Calculated properties

formula & system & method & remark & result \\
\hline
Pt/1T-ZrS$_{2}$ monolayer with one upper-face S monovacancy (one Pt atom, no substrate) & adsorption geometry, approach from the underside & r2SCAN+rVV10 & the spin state depends on the k-mesh & Hirshfeld moment of Pt 0.00 μB; net spin moment 0 μB \\
amorphous InGaZnO4 (cooled at 270 K/ps) & O atom (bonded to 1 In and 3 Zn; 3.12 Å from the defect) at an O vacancy holding two H (charge +2; as one H on metal and a hydroxyl; the missing O was bonded to 3 Zn; nearest metals Zn at 1.8 Å, Zn at 2.2 Å, Zn at 2.5 Å, Zn at 3.2 Å and In at 3.7 Å) & r2SCAN & such values missed their lab check; a learned potential made the glass & quadrupole coupling C_Q of ¹⁷O 0.49 MHz; field-gradient asymmetry η 0.65 \\
gas-phase ion-pair formation e⁻ + Ir(thd)(CO)2 → Ir(thd)(CO)⁻ + CO⁺ + e⁻ & thd: 2,2,6,6-tetramethyl-3,5-heptanedionato & B2GP-PLYP-D3(BJ)//ωB97X-D3(BJ) & not checked against measurements & thermochemical threshold energy at 0 K 15.42 eV \\
M-phase (P21/c) HfO$_{2}$ (111) film with 5 layers of metal ions and vacuum on both sides & 2 O replaced by 2 F apiece on each surface per 49 Å² cell & r2SCAN+rVV10 & the same calculation in HSE06 missed its lab check; the k-mesh can miss a band edge & ionisation energy (from the bulk band edge, mean of both faces) 8.55 eV \\
anatase TiO2 with 1 C for Ti in 8 formula units & stress-free, space group P1, the ideal anatase cell's axes a ≤ b & LDA & the same calculation in r2SCAN+rVV10 missed its lab check; the cell is polar, so this may be a frozen ferroelectric's response & soft-mode frequency along a 280 cm-1; soft-mode frequency along b 252 cm-1; soft-mode frequency along c 280 cm-1; soft-mode share of the ionic permittivity along a 0.19; soft-mode share of the ionic permittivity along b 0.13; soft-mode share of the ionic permittivity along c 0.12 \\
clean copper (111) surface & full inhibitor layer of octylphosphonic acid (bound by OctPO3H2 → PC8H18O3* + ½ H2), surface cell area 1.48 nm², 5.4 molecules nm⁻² & r2SCAN+rVV10 & this method missed its lab check on layers' densities and losses & mean reaction energy per molecule -2.07 eV; reaction energy of putting back the most weakly held molecule -1.97 eV \\
gaseous Si(vinyl)Cl3⁺ & doublet, cation of: trichloro(vinyl)silane & ωB97X-D3(BJ) & - & largest Cl-Si-Cl angle 115 degrees \\
diffusion of the pair of substitutional Ge and a vacancy on Si sites along the Σ19 (331)[1-10] symmetric tilt grain boundary in diamond-cubic Si & charge 0 & PBEsol & not checked against measurements; not relaxed in its magnetic state & migration barrier (along [1-10]) 1.19 eV; migration barrier (along [11-6]) 1.65 eV; migration barrier in the easiest direction minus the bulk's 0.84 eV; migration barrier in the easiest direction minus the bulk's, plus the segregation energy -0.07 eV \\